Simulation summary

When a complex of C replacing O and a Cu interstitial defect in α-quartz SiO2 (P3221) (lowest formation energy configuration for each q) is calculated with HSE06 (remark: the supercell may bias an open shell's anisotropy; not checked against measurements), the thermodynamic transition level ε(0/-1) relative to the valence band maximum at a hydrostatic volumetric strain of -1.5% is 5.263 eV, the thermodynamic transition level ε(0/-1) relative to the valence band maximum at a hydrostatic volumetric strain of +1.5% is 5.267 eV, the Fermi level above EV at which the stable charge state changes between 0 and -1, with -2% biaxial strain in the (001) plane is 5.216 eV, the ε(0/-1) − E_VBM for the lowest-energy orientation under [100] uniaxial stress at -1% strain is 5.257 eV and the ε(0/-1) − E_VBM for the lowest-energy orientation under [100] uniaxial stress at +1% strain is 5.276 eV.
When Mo-doped rutile GeO2 (P42/mnm) with 4.17% of the Ge sites substituted (1.5×10²¹ cm⁻³) (neutral dopants arranged periodically, fixed undoped r2SCAN cell, without spin-orbit interaction) is calculated with r²SCAN (remark: not checked against measurements), the mean energy of the majority-spin Mo d level in the conduction band above the valence band edge is 2.78 eV, the Ed,min − EV for the majority-spin Mo d level in the conduction band is 2.76 eV, the top of the Mo d level for majority spin inside the conduction band, VBM-referenced is 2.80 eV, the filling of the majority-spin Mo d level in the conduction band is 0.0 % and the share on Mo of the majority-spin Mo d level in the conduction band is 76 %.
When Si on Zr's site next to a vacancy of O in monoclinic ZrO2 (P21/c) (charge -1, spin 1/2, on the O site with 3 Zr at a mean 2.09 Å, about C1 symmetry, nucleus: Zr with 6 O at 2.03 to 2.20 Å, 3.45 Å from the atom with the most spin) is calculated with r2SCAN on HSE06 geometries (remark: the isotropic part is numerically unsure by about 3 MHz; the isotropic part lacks core polarization; in a test radical the isotropic part was over 25% off the all-electron value), the a_iso(⁹¹Zr) is -8.14 MHz.
We ran r2SCAN on r2SCAN+rVV10 geometries on intact adsorbed Ni(CO)4 on bare NiSi (010) substrate (Pnma axes, b < a, c) (surface coverage 0.89 nm⁻²) (remark: the thin slab distorts; the surface is metastable, as it has a lower form; partly dissociated, with a bond stretched by over 18%; at best metastable, as a reacted form is lower) and found that its Φ (with adsorbate) is 4.98 eV.
We ran transition-state theory on ωB97M-V//r2SCAN+rVV10 on the reaction O-AlMe(OiPr)* + O3 → O-AlMe(OCMe2-OOOH)* (oxidant's insertion; following O-H* + AlMe2(OiPr) → O-AlMe(OiPr)* + CH4; the grafted Al is bonded to one O and one OH of the surface) on (0001)-oriented α-Al2O3 with a hydroxylated surface, 15.3 bridge-bonded OH per nm² (lateral cell area of 1.37 nm²) (remark: not checked against measurements; a barrierless path may exist; a higher saddle may lie on the way; a lower path may exist; a spin crossing wasn't calculated; an electron probably moves on adsorption; its electronic state is in doubt; one determinant describes ozone poorly; the surface has already gained unpaired spins) and found that its base-10 logarithm of the rate constant (s⁻¹) at 100 °C, with the adsorbed state as the initial state is -3.6, its base-10 logarithm of the rate constant (s⁻¹) at 200 °C, with the adsorbed state as the initial state is -0.1, its base-10 logarithm of the rate constant (s⁻¹) at 300 °C, with the adsorbed state as the initial state is 2.1 and its base-10 logarithm of the rate constant (s⁻¹) at 400 °C, with the adsorbed state as the initial state is 3.7.
We ran ωB97X-D3(BJ) on an intermediate of the gas-phase reaction Hf(CH3)2Cp2 + HOSiH2OSiH2OH → Hf(OSiH2OSiH2OH)(CH3)2Cp + CpH (singlet, whose only reacting bonds are the old H-O and the new H-C; path: direct proton transfer from the second OH; second reactant: a molecular model of a pair of neighbouring silanols; surface modeled: silica) and found that its distance between the Hf and O atoms that become bonded in the reaction is 2.54 Å, its Hf–O Mayer BO (bond made in the reaction) is 0.21, its distance between the H and C atoms that become bonded in the reaction is 1.11 Å, its H–C Mayer BO (bond made in the reaction) is 0.90, its distance between the H and O atoms that become bonded in the reaction is 2.93 Å and its H–O Mayer BO (bond made in the reaction) is 0.00.
We ran HSE06 on interstitial Be (Be_i) diffusion in rhombohedral AlLaO3 (path: the lowest for long-range travel, charge +2) (remark: rough, as the host's stress is far from linear; a rival form or path lies close; not checked against measurements) and found that its lowest eigenvalue of the saddle-point elastic dipole tensor relative to the orientation-averaged ground state (positive for lattice expansion) is -13.6 eV, its intermediate principal value of the saddle-point elastic dipole tensor relative to the orientation-averaged ground state (positive = expansive) is -0.5 eV and its maximum eigenvalue of the elastic dipole difference P_saddle − ⟨Pgs⟩, with ⟨ ⟩ the average over orientations (positive = expansive) is 20.6 eV.
When the reaction Si2Cl6* → SiCl2SiCl3* + Cl* on Si-terminated PtSi(011) (axes b < a < c) precovered with 3.8 CH2CHCH2 per nm² (lateral cell area: 1.58 nm²) is calculated with optB88-vdW//rev-vdW-DF2 (remark: the same calculation in rev-vdW-DF2 missed its lab check on clean surfaces' barriers; the barrier may be too high, as the path starts above the reactants' lowest state; the barrier may be too low, as DFT didn't follow the whole path), the activation barrier relative to the adsorbed reactant is 1.10 eV and the ETS relative to the gas-phase reactant is 0.24 eV.